CaZnP₂O₇ (space group P2₁/c) was studied in r²SCAN, where its density-of-states mass of conduction electrons equals 0.53 m₀, its 300 K effective density of conduction-band states NC equals 9.6e+18 cm^-3, its energy difference between the first and second conduction bands equals 0.72 eV, its effective mass of holes equals 10 m₀, its hole density-of-states effective mass equals 14 m₀ and its valence band effective density of states Nv at 300 K equals 1.3e+21 cm^-3. Within r²SCAN, Cs2H3AsSeO8 (space group P-1) is found to have a density-of-states mass of conduction electrons of 0.58 m₀, a 300 K effective density of conduction-band states NC of 1.1e+19 cm^-3, an energy difference between the first and second conduction bands of 0.98 eV, an effective mass of holes of 29 m₀, a hole density-of-states effective mass of 16 m₀ and a valence band effective density of states Nv at 300 K of 1.5e+21 cm^-3. LiNpClF4 (space group C2/m) was studied in r²SCAN, where its density-of-states mass of conduction electrons equals 9.6 m₀, its 300 K effective density of conduction-band states NC equals 7.5e+20 cm^-3, its energy offset of the next same-spin conduction band equals 0.17 eV, its energy distance to the bottom of the conduction band of opposite spin equals 0.75 eV, its effective mass of holes equals 23 m₀ and its hole density-of-states effective mass equals 12 m₀. Within r2SCAN+rVV10, BaLa₂S₄ (space group Pnma) is found to have a density-of-states mass of conduction electrons of 0.69 m₀, a 300 K effective density of conduction-band states NC of 1.4e+19 cm^-3, an energy difference between the first and second conduction bands of 0.25 eV, an effective mass of holes of 2.5 m₀, a hole density-of-states effective mass of 2.6 m₀ and a valence band effective density of states Nv at 300 K of 1.1e+20 cm^-3. Within r2SCAN+rVV10, K₃Pr₂ErTe₆ (space group C2/m) is found to have a density-of-states mass of conduction electrons of 1.4 m₀, a 300 K effective density of conduction-band states NC of 3.9e+19 cm^-3, an energy difference between the first and second conduction bands of 0.19 eV, an effective mass of holes of 0.55 m₀, a hole density-of-states effective mass of 0.99 m₀ and a valence band effective density of states Nv at 300 K of 2.5e+19 cm^-3. ordered BeSn₀.₅Si₀.₅P₂ (space group I4̄) was studied in r²SCAN, where its density-of-states mass of conduction electrons equals 0.37 m₀, its 300 K effective density of conduction-band states NC equals 5.7e+18 cm^-3, its energy difference between the first and second conduction bands equals 0.24 eV, its effective mass of holes equals 0.35 m₀, its hole density-of-states effective mass equals 0.88 m₀ and its valence band effective density of states Nv at 300 K equals 2.1e+19 cm^-3. Within r2SCAN+rVV10, Ba14Sn3As12 (space group R3) is found to have a density-of-states mass of conduction electrons of 7.1 m₀, a 300 K effective density of conduction-band states NC of 4.8e+20 cm^-3, an energy difference between the first and second conduction bands of 0.04 eV, an effective mass of holes of 13 m₀, a hole density-of-states effective mass of 9.8 m₀ and a valence band effective density of states Nv at 300 K of 7.7e+20 cm^-3. K3U2VTe6 (space group C2/m) was studied in r2SCAN+rVV10, where its density-of-states mass of conduction electrons equals 6.5 m₀, its 300 K effective density of conduction-band states NC equals 4.2e+20 cm^-3, its energy offset of the next same-spin conduction band equals 0.55 eV, its energy distance to the bottom of the conduction band of opposite spin equals 0.86 eV, its effective mass of holes equals 1.9 m₀ and its hole density-of-states effective mass equals 1.8 m₀. BiTeAt (space group P3m1) was studied in r2SCAN+rVV10, where its density-of-states mass of conduction electrons equals 0.32 m₀, its 300 K effective density of conduction-band states NC equals 4.6e+18 cm^-3, its energy difference between the first and second conduction bands equals 0.57 eV, its effective mass of holes equals 0.63 m₀, its hole density-of-states effective mass equals 2.5 m₀ and its valence band effective density of states Nv at 300 K equals 9.9e+19 cm^-3. Within r²SCAN, CaZn₂TeO₆ (space group R3) is found to have a density-of-states mass of conduction electrons of 0.34 m₀, a 300 K effective density of conduction-band states NC of 5e+18 cm^-3, an energy difference between the first and second conduction bands of 3.57 eV, an effective mass of holes of 7.1 m₀, a hole density-of-states effective mass of 9.1 m₀ and a valence band effective density of states Nv at 300 K of 6.9e+20 cm^-3. Within r2SCAN+rVV10, Fr₂PtCl₆ (space group Fm3̄m) is found to have a density-of-states mass of conduction electrons of 1.9 m₀, a 300 K effective density of conduction-band states NC of 6.8e+19 cm^-3, an energy difference between the first and second conduction bands of 0.54 eV, an effective mass of holes of 12 m₀, a hole density-of-states effective mass of 26 m₀ and a valence band effective density of states Nv at 300 K of 3.4e+21 cm^-3. Cs2NaNpBr6 (space group Fm-3m) was studied in r2SCAN+rVV10, where its density-of-states mass of conduction electrons equals 21 m₀, its 300 K effective density of conduction-band states NC equals 2.4e+21 cm^-3, its energy offset of the next same-spin conduction band equals 0.00 eV, its energy distance to the bottom of the conduction band of opposite spin equals 0.83 eV, its effective mass of holes equals 9.7 m₀ and its hole density-of-states effective mass equals 12 m₀. Within r2SCAN+rVV10, BaYS₂F (space group P4/mmm) is found to have a density-of-states mass of conduction electrons of 0.51 m₀, a 300 K effective density of conduction-band states NC of 9.1e+18 cm^-3, an energy difference between the first and second conduction bands of 0.32 eV, an effective mass of holes of 0.65 m₀, a hole density-of-states effective mass of 0.82 m₀ and a valence band effective density of states Nv at 300 K of 1.9e+19 cm^-3. C10H8N4O2 (space group P21/c) was studied in r2SCAN+rVV10, where its density-of-states mass of conduction electrons equals 22 m₀, its 300 K effective density of conduction-band states NC equals 2.6e+21 cm^-3, its energy difference between the first and second conduction bands equals 0.00 eV, its effective mass of holes equals 5.0 m₀, its hole density-of-states effective mass equals 9.2 m₀ and its valence band effective density of states Nv at 300 K equals 7e+20 cm^-3. Cs₂ReIBr₅ (space group I4mm) was studied in r2SCAN+rVV10, where its density-of-states mass of conduction electrons equals 3.2 m₀, its 300 K effective density of conduction-band states NC equals 1.4e+20 cm^-3, its energy offset of the next same-spin conduction band equals 0.04 eV, its effective mass of holes equals 3.0 m₀, its hole density-of-states effective mass equals 5.1 m₀ and its valence band effective density of states Nv at 300 K equals 2.9e+20 cm^-3. TlNbO(P2O7) (space group P21/c) was studied in r²SCAN, where its density-of-states mass of conduction electrons equals 10 m₀, its 300 K effective density of conduction-band states NC equals 8e+20 cm^-3, its energy difference between the first and second conduction bands equals 0.00 eV, its effective mass of holes equals 5.8 m₀, its hole density-of-states effective mass equals 7.7 m₀ and its valence band effective density of states Nv at 300 K equals 5.4e+20 cm^-3.